{"formula": "reduced-density amorphous InGaZnO4 (ρ = 4.75 g cm⁻³)", "case": "O atom (neighbours Ga at 1.85 Å (which has 4 O), In at 2.20 Å (4 O), In at 2.22 Å (5 O), In at 2.32 Å (4 O); 2.76 Å from the defect) at an O vacancy holding one H (charge 0; as H on metal; the missing O was bonded to 1 In, 1 Ga and 1 Zn; nearest metals In at 1.7 Å, Zn at 2.2 Å, Zn at 3.2 Å, In at 3.4 Å and Ga at 3.4 Å)", "xc": "LAK on r2SCAN geometries", "remark": "not checked against measurements; a learned potential made the glass; this form is never the stable one in HSE06", "¹⁷O Fermi contact term [MHz]": -54.7, "smallest-magnitude principal value of the ¹⁷O hyperfine tensor [MHz]": -46.2, "intermediate-magnitude principal value of the ¹⁷O hyperfine tensor [MHz]": -46.7, "principal ¹⁷O hyperfine coupling constant of largest magnitude [MHz]": -71.4}